DFT results

| formula | case | theory | remark | initial-state ΔBE(O 1s) vs. the O mean in the defect-free film [eV] | initial-state O 1s core-level shift (CLS) from the same atom's binding energy in the pristine structure [eV] |
|---|---|---|---|---|---|
| amorphous In-Ga-Zn oxide (In:Ga:Zn = 2:3:1) | O atom (bonded to 3 In and 1 Zn; 3.00 Å from the defect) at interstitial H (charge +1; as a hydroxyl; nearest metals Ga at 2.6 Å, Zn at 2.6 Å, In at 2.7 Å, In at 2.7 Å and In at 2.7 Å) | r2SCAN | not checked against measurements; a learned potential made the glass; the structure isn't a minimum in HSE06; includes a lasting rearrangement of the glass; without the cell's charged background, about 0.2 eV higher per unit of positive charge; with the core hole its sign may differ | 0.21 | -0.05 |
| amorphous GaZnO_x (Ga/Zn = 1/5) | O atom (neighbours Ga at 1.88 Å (which has 4 O), Zn at 1.93 Å (4 O), Zn at 2.09 Å (4 O), Zn at 2.10 Å (4 O); 1.54 Å from the defect) at an O vacancy (charge +2; the missing O was bonded to 1 Ga and 3 Zn; nearest metals Zn at 1.8 Å, Zn at 2.1 Å, Zn at 2.3 Å, Ga at 2.5 Å and Zn at 3.2 Å) | r2SCAN | not checked against measurements; a learned potential made the glass; without the cell's charged background, about 0.2 eV higher per unit of positive charge; with the core hole its sign may differ | 0.72 | 0.93 |
| amorphous In-Ga-Zn oxide (In:Ga:Zn = 1:1:2) | O atom (bonded to 1 Ga and 3 Zn; 2.50 Å from the defect) at an O vacancy with one H 2.2 Å away (charge -1; as H on metal; the missing O was bonded to 2 Ga and 1 Zn; the metals nearest to the vacant site are Ga at 1.6 Å, Zn at 1.7 Å, Ga at 2.7 Å, Zn at 3.1 Å and Zn at 3.2 Å) | r2SCAN | not checked against measurements; a learned potential made the glass; metals trap two of the electrons, and in HSE06 such forms are almost never as stable as charge +1; includes a lasting rearrangement of the glass; without the cell's charged background, about 0.2 eV higher per unit of positive charge; with the core hole its sign may differ | 0.12 | -0.45 |
| amorphous In-Ga oxide (In:Ga = 2:1) | O atom (bonded to 2 In and 1 Ga; 3.70 Å from the defect) at interstitial H (charge +1; as a hydroxyl; nearest metals Ga at 2.4 Å, In at 2.6 Å, Ga at 2.7 Å, In at 2.7 Å and Ga at 2.8 Å) | r2SCAN | not checked against measurements; a learned potential made the glass; without the cell's charged background, about 0.2 eV higher per unit of positive charge; with the core hole its sign may differ | -0.01 | 0.04 |
| amorphous InGaZnO4 of low density (5.24 g/cm³) | O atom (bonded to 1 In, 1 Ga and 2 Zn; to 1 Ga and 2 Zn without the defect; 3.26 Å from the defect) at interstitial H (charge +1; as a hydroxyl; nearest metals Zn at 2.4 Å, Zn at 2.4 Å, Zn at 2.7 Å, In at 2.8 Å and Ga at 2.9 Å) | r2SCAN | not checked against measurements; a learned potential made the glass; includes a lasting rearrangement of the glass; without the cell's charged background, about 0.2 eV higher per unit of positive charge; with the core hole its sign may differ | 0.33 | 0.74 |
| amorphous In-Ga oxide (In:Ga = 1:2) | O atom (bonded to 1 In and 2 Ga; 3.82 Å from the defect) at interstitial H (charge +1; as a hydroxyl; nearest metals Ga at 2.4 Å, In at 2.6 Å, In at 2.7 Å, In at 3.0 Å and Ga at 3.1 Å) | r2SCAN | not checked against measurements; a learned potential made the glass; without the cell's charged background, about 0.2 eV higher per unit of positive charge; with the core hole its sign may differ | 0.62 | 0.11 |
| amorphous In-Ga-Zn oxide (In:Ga:Zn = 1:3:6) | O atom (bonded to 3 Ga; 2.90 Å from the defect) at interstitial H (charge +1; as a hydroxyl; nearest metals Ga at 2.4 Å, Ga at 2.5 Å, Zn at 2.6 Å, Zn at 2.7 Å and Ga at 2.9 Å) | r2SCAN | not checked against measurements; a learned potential made the glass; without the cell's charged background, about 0.2 eV higher per unit of positive charge; with the core hole its sign may differ | 0.70 | 0.47 |
| amorphous In-Zn oxide (In:Zn = 5:1) | O atom (bonded to 3 In and 1 Zn; 3.12 Å from the defect) at interstitial H (charge -1; as a hydroxyl; nearest metals In at 2.6 Å, In at 2.7 Å, In at 2.7 Å, In at 3.0 Å and In at 3.1 Å) | r2SCAN | not checked against measurements; a learned potential made the glass; it may ionize in a larger cell; metals trap two of the electrons, and in HSE06 such forms are almost never as stable as charge +1; includes a lasting rearrangement of the glass; without the cell's charged background, about 0.2 eV higher per unit of positive charge; with the core hole its sign may differ | 0.40 | 0.25 |
| amorphous indium gallium zinc oxide with an atomic ratio of In:Ga:Zn = 1:3:2 | O atom (bonded to 2 Ga and 1 Zn; 3.79 Å from the defect) at an O vacancy (charge +2; the missing O was bonded to 2 Ga and 1 Zn; nearest metals Ga at 1.9 Å, Zn at 2.6 Å, Ga at 2.6 Å, Ga at 3.3 Å and Zn at 3.4 Å) | r2SCAN | not checked against measurements; a learned potential made the glass; without the cell's charged background, about 0.2 eV higher per unit of positive charge; with the core hole its sign may differ | 0.06 | 0.11 |
| amorphous indium gallium zinc oxide with an atomic ratio of In:Ga:Zn = 1:4:1 | O atom (bonded to 1 In and 2 Ga; 2.71 Å from the defect) at an O vacancy holding one H (charge +1; as H on metal; the missing O was bonded to 1 In and 2 Ga; nearest metals Ga at 2.0 Å, In at 2.1 Å, Ga at 2.2 Å, Ga at 3.1 Å and In at 3.6 Å) | r2SCAN | not checked against measurements; a learned potential made the glass; without the cell's charged background, about 0.2 eV higher per unit of positive charge; with the core hole its sign may differ | -0.41 | -0.66 |
| amorphous GaZnO_x (Ga/Zn = 1/1) | O atom (bonded to 1 Ga and 3 Zn; 3.79 Å from the defect) at an O vacancy (charge 0; the missing O was bonded to 2 Ga and 1 Zn; nearest metals Ga at 1.4 Å, Zn at 1.8 Å, Ga at 2.0 Å, Zn at 3.1 Å and Zn at 3.2 Å) | r2SCAN | not checked against measurements; a learned potential made the glass; with the core hole its sign may differ | 0.15 | -0.23 |
| amorphous GaZnO_x (Ga/Zn = 5/1) | O atom (bonded to 2 Ga and 1 Zn; 3.99 Å from the defect) at interstitial H (charge +1; as a hydroxyl; nearest metals Ga at 2.3 Å, Ga at 2.4 Å, Ga at 2.6 Å, Zn at 2.6 Å and Ga at 3.1 Å) | r2SCAN | not checked against measurements; a learned potential made the glass; without the cell's charged background, about 0.2 eV higher per unit of positive charge; with the core hole its sign may differ | 0.05 | 0.02 |
| amorphous In-Zn oxide (In:Zn = 1:3) | O atom (bonded to 1 In and 3 Zn; 3.52 Å from the defect) at an O vacancy with one H 2.1 Å away (charge -1; as H on metal; the missing O was bonded to 2 In and 2 Zn; the metals nearest to the vacant site are Zn at 1.7 Å, In at 2.0 Å, Zn at 2.3 Å, In at 2.6 Å and Zn at 2.6 Å) | r2SCAN | not checked against measurements; a learned potential made the glass; it may ionize in a larger cell; metals trap two of the electrons, and in HSE06 such forms are almost never as stable as charge +1; without the cell's charged background, about 0.2 eV higher per unit of positive charge; with the core hole its sign may differ | -0.22 | -0.13 |
| amorphous In-Ga-Zn oxide (In:Ga:Zn = 3:2:1) | O atom (bonded to 2 In and 1 Ga; 3.35 Å from the defect) at an O vacancy (charge +2; the missing O was bonded to 2 In and 1 Ga; nearest metals Ga at 2.1 Å, In at 2.4 Å, In at 2.4 Å, In at 3.5 Å and Ga at 3.7 Å) | r2SCAN | not checked against measurements; a learned potential made the glass; without the cell's charged background, about 0.2 eV higher per unit of positive charge; with the core hole its sign may differ | 0.06 | 0.46 |
| amorphous GaZnO_x (Ga/Zn = 2/1) | O atom (bonded to 3 Ga; 2.63 Å from the defect) at an O vacancy holding two H (charge 0; as two H on metals; the missing O was bonded to 2 Ga and 1 Zn; nearest metals Ga at 1.7 Å, Zn at 1.8 Å, Ga at 2.1 Å, Ga at 3.0 Å and Ga at 3.3 Å) | r2SCAN | not checked against measurements; a learned potential made the glass; with the core hole its sign may differ | 0.41 | 0.07 |
| amorphous indium gallium zinc oxide with an atomic ratio of In:Ga:Zn = 5:1:3 | O atom (bonded to 2 In and 1 Zn; to 2 In and 2 Zn without the defect; 1.32 Å from the defect) at interstitial H (charge -1; as a hydroxyl; nearest metals Ga at 2.3 Å, Zn at 2.4 Å, In at 2.7 Å, Zn at 2.8 Å and In at 2.9 Å) | r2SCAN | not checked against measurements; a learned potential made the glass; it may ionize in a larger cell; metals trap two of the electrons, and in HSE06 such forms are almost never as stable as charge +1; includes a lasting rearrangement of the glass; without the cell's charged background, about 0.2 eV higher per unit of positive charge; with the core hole its sign may differ | -0.08 | 0.04 |
| amorphous indium gallium zinc oxide with an atomic ratio of In:Ga:Zn = 1:1:4 | O atom (of a hydroxyl; neighbours Zn at 2.04 Å (which has 5 O), Zn at 2.04 Å (4 O), Zn at 2.09 Å (4 O); H at 1.002 Å; 1.0 Å from the defect) at interstitial H (charge -1; as a hydroxyl; nearest metals Zn at 2.3 Å, Zn at 2.5 Å, Zn at 2.5 Å, Zn at 2.6 Å and Ga at 2.9 Å) | r2SCAN | not checked against measurements; a learned potential made the glass; it may ionize in a larger cell; metals trap two of the electrons, and in HSE06 such forms are almost never as stable as charge +1; includes a lasting rearrangement of the glass; without the cell's charged background, about 0.2 eV higher per unit of positive charge; with the core hole its sign may differ | 0.55 | 0.84 |
| amorphous In-Zn oxide (In:Zn = 1:5) | O atom (bonded to 1 In and 3 Zn; to 2 In and 2 Zn without the defect; 1.85 Å from the defect) at interstitial H (charge -1; as a hydroxyl; nearest metals Zn at 2.3 Å, Zn at 2.5 Å, Zn at 2.5 Å, Zn at 2.5 Å and In at 2.8 Å) | r2SCAN | not checked against measurements; a learned potential made the glass; it may ionize in a larger cell; metals trap two of the electrons, and in HSE06 such forms are almost never as stable as charge +1; includes a lasting rearrangement of the glass; without the cell's charged background, about 0.2 eV higher per unit of positive charge; with the core hole its sign may differ | -0.73 | -0.52 |